First-principles data

## Ti2Ru6B (Fm-3m)
DFT (PBEsol) results
room-temperature resistivity: 57.0 uOhm cm

## fluorite-type CoSi2 (Fm-3m)
r2SCAN meta-GGA results
room-temperature resistivity: 8.9 uOhm cm
measured: resistivity 15 μΩ cm (single crystal, 298 K, high residual resistivity from defects)

## SrPdRhGe2 (I-4m2), on the lattice of CaPdRhGe2
r2SCAN meta-GGA results
room-temperature resistivity: 26.9 uOhm cm

## LaCuGa2Al4 (P4/mmm), on the lattice of LaAuGa2Al4
DFT (PBEsol) results
room-temperature resistivity: 24.1 uOhm cm

## Mg3CuAg2 (P4/mmm)
DFT (PBEsol) results
room-temperature resistivity: 4.1 uOhm cm

## ZnAl3 (Cmmm)
r2SCAN meta-GGA results
room-temperature resistivity: 4.0 uOhm cm

## AgNiIn3 (P3m1)
r2SCAN meta-GGA results
room-temperature resistivity: 10.2 uOhm cm

## WNb (P21/m)
r2SCAN meta-GGA results
room-temperature resistivity: 6.2 uOhm cm

## LaPt2Zn3 (P6/mmm)
DFT (PBEsol) results
room-temperature resistivity: 12.2 uOhm cm

## Ta2Cu2Si2AsP (P4mm), on the lattice of Zr2Cu2Si2AsP
DFT (PBEsol) results
room-temperature resistivity: 36.6 uOhm cm

## YPt2Ag (I4/mmm)
r2SCAN meta-GGA results
room-temperature resistivity: 8.9 uOhm cm

## Mg2RuGa (Imm2)
r2SCAN meta-GGA results
room-temperature resistivity: 23.4 uOhm cm